At the r²SCAN level, Rh2IrZn5 (I4/mmm, #139) shows an average QTAIM atomic volume of Rh of 16.5 Å^3, an average QTAIM atomic volume of Ir of 18.8 Å^3 and an average QTAIM atomic volume of Zn of 11.1 Å^3. At the r²SCAN level, Y2Ag4Al3 (Fmmm, #69) shows an average QTAIM atomic volume of Y of 15.9 Å^3, an average QTAIM atomic volume of Ag of 22.7 Å^3 and an average QTAIM atomic volume of Al of 16.4 Å^3.